Calculated properties

P (space group Cmce), cleavage on the (001) plane, black-phosphorus-type structure, axes a < c < b, cut between atomic planes 0.76 Å apart
functional: r2SCAN+rVV10
remark: not checked against measurements
work of cleavage into two relaxed (1×1) surfaces: 1.903 J m-2
rigid decohesion energy (sum over both surfaces, no relaxation): 2.01 J m-2
maximum traction under rigid separation: 11.9 GPa
crack opening at the maximum of the traction–separation curve: 0.8 Å
rigid decohesion energy per bond crossing the cleavage plane: 2.21 eV

Mo (space group Im3̄m), cleavage through a sheet of Bi on Mo sites in the (100) plane, 2.52 Bi atoms/nm² (1 per 4 primitive surface cells), charge-neutral supercell, cleaved between atomic layers 1.58 Å apart
functional: RPBE on rescaled r2SCAN geometries
remark: not checked against measurements; may be of another magnetic state
relaxed work of separation W_sep (both surfaces combined): 4.23 J m-2

Ir (space group Fm3̄m), cleavage through a sheet of Cr on Ir sites in the (111) plane, 3.91 Cr atoms/nm² (1 per 4 primitive surface cells), charge-neutral supercell, cleaved between atomic layers 2.22 Å apart
functional: r2SCAN+rVV10 on r2SCAN geometries
remark: not checked against measurements; r2SCAN probably overstates the clean faces' magnetism
relaxed work of separation W_sep (both surfaces combined): 6.04 J m-2

TiAl (space group P4/mmm), cleavage on the (100) plane, L10 structure, cut between atomic planes 1.99 Å apart, with Ti and Al outermost on both sides
functional: r2SCAN
remark: not checked against measurements; r2SCAN probably overstates the clean faces' magnetism
work of cleavage into two relaxed (1×1) surfaces: 3.42 J m-2
rigid decohesion energy (sum over both surfaces, no relaxation): 3.44 J m-2
maximum traction under rigid separation: 22.5 GPa
crack opening at the maximum of the traction–separation curve: 0.71 Å
rigid decohesion energy per bond crossing the cleavage plane: 0.43 eV

HfS2 (space group P-3m1), cleavage on the (10-10) plane, 1T polytype, with a stepped cut in a cell of 3.63 × 11.75 Å
functional: r2SCAN+rVV10
remark: not checked against measurements; may depend on the slab's thickness
relaxed work of separation (both faces together, for the lowest structure found in r2SCAN+rVV10): 1.562 J/m²

ZnTe (space group F-43m), cleavage on the (111) plane, with a stepped cut in a cell of 8.65 × 8.65 Å at 60°
functional: r2SCAN+rVV10 on r2SCAN geometries
remark: not checked against measurements; may depend on the slab's thickness
Griffith work of fracture after relaxation (both fracture surfaces together, lowest-energy structure identified by r2SCAN): 1.083 J m-2

BeO (space group P63mc), cleavage on the (0001) plane, wurtzite structure, cut between atomic planes 1.65 Å apart, with Be outermost on one side and O on the other
functional: PBEsol on rescaled r2SCAN geometries
remark: not checked against measurements; may depend on the slab's thickness
work of cleavage into two relaxed (1×1) surfaces: 8.59 J m-2
rigid decohesion energy (sum over both surfaces, no relaxation): 9.32 J m-2

InAs (space group F4̄3m), cleavage on the (100) plane, fracture surfaces ending in In and As layers respectively, originally 1.53 Å apart
functional: r2SCAN
remark: not checked against measurements; the clean faces are a reconstruction, which may need heat to form; may depend on the slab's thickness
work of cleavage into two relaxed (1×1) surfaces: 2.62 J m-2